{"formula": "Mg9LaRh3 intermetallic", "sg": "#2", "case": "neutral Mg monovacancy (next to 1 La, 6 Mg and 3 Rh), 26-atom host supercell", "xc": "DFT-r2SCAN", "average outward displacement of the defect's nearest neighbors [Å]": -0.084, "maximum atomic displacement in the host lattice [Å]": 1.567}
{"formula": "vanadium cobalt nickel silicide (V2CoNiSi2)", "sg": "#166", "case": "neutral antisite Si on the Ni sublattice, 24-atom host supercell", "xc": "DFT-r2SCAN", "average outward displacement of the defect's nearest neighbors [Å]": 0.029, "maximum atomic displacement in the host lattice [Å]": 0.154}
{"formula": "Pb4Se3Te", "sg": "#139", "case": "neutral antisite Se on the Te sublattice, 32-atom host supercell", "xc": "DFT-r2SCAN", "average outward displacement of the defect's nearest neighbors [Å]": -0.076, "maximum atomic displacement in the host lattice [Å]": 0.076}
{"formula": "tin silicide (SnSi4)", "sg": "#74", "case": "neutral Si monovacancy (site 4 of 4), 50-atom host supercell", "xc": "DFT-r2SCAN", "average outward displacement of the defect's nearest neighbors [Å]": -0.319, "maximum atomic displacement in the host lattice [Å]": 0.491}
{"formula": "hafnium niobium titanium oxide (HfNb2TiO8)", "sg": "#6", "case": "neutral Nb monovacancy (site 1 of 2), 24-atom host supercell", "xc": "DFT-r2SCAN", "average outward displacement of the defect's nearest neighbors [Å]": 0.172, "maximum atomic displacement in the host lattice [Å]": 1.023}
{"formula": "hafnium titanium nickel silicide (HfTiNi2Si2)", "sg": "#160", "case": "neutral Si monovacancy (4-fold site), 24-atom host supercell", "xc": "DFT-r2SCAN", "average outward displacement of the defect's nearest neighbors [Å]": 0.070, "maximum atomic displacement in the host lattice [Å]": 0.101}
{"formula": "Ta2CrPd9", "sg": "P4/mmm", "case": "neutral Pd vacancy (site 1 of 4), 24-atom cell", "xc": "DFT-PBEsol", "average outward displacement of the defect's nearest neighbors [Å]": -0.010, "maximum atomic displacement in the host lattice [Å]": 0.023}
{"formula": "ruthenium tin sulfide (Ru3Sn2S2)", "sg": "#166", "case": "neutral Sn monovacancy (6-fold site), 28-atom host supercell", "xc": "DFT-r2SCAN", "average outward displacement of the defect's nearest neighbors [Å]": 0.152, "maximum atomic displacement in the host lattice [Å]": 0.184}
{"formula": "Ca4Cu3Al intermetallic", "sg": "#25", "case": "neutral Ca monovacancy (next to 7 Cu), 32-atom host supercell", "xc": "DFT-r2SCAN", "average outward displacement of the defect's nearest neighbors [Å]": 0.078, "maximum atomic displacement in the host lattice [Å]": 0.251}
{"formula": "Nb5W4Al intermetallic", "sg": "#123", "case": "neutral W monovacancy (14-fold site), 40-atom host supercell", "xc": "DFT-r2SCAN", "average outward displacement of the defect's nearest neighbors [Å]": -0.021, "maximum atomic displacement in the host lattice [Å]": 0.065}
{"formula": "CuSbSe", "sg": "#62", "case": "neutral Cu monovacancy, 24-atom host supercell", "xc": "DFT-r2SCAN", "average outward displacement of the defect's nearest neighbors [Å]": -0.055, "maximum atomic displacement in the host lattice [Å]": 0.174}
{"formula": "Cd2STe", "sg": "Pmn21", "case": "neutral Cd vacancy (next to 3 S and 1 Te), 32-atom cell", "xc": "DFT-r2SCAN", "average outward displacement of the defect's nearest neighbors [Å]": -0.082, "maximum atomic displacement in the host lattice [Å]": 0.320}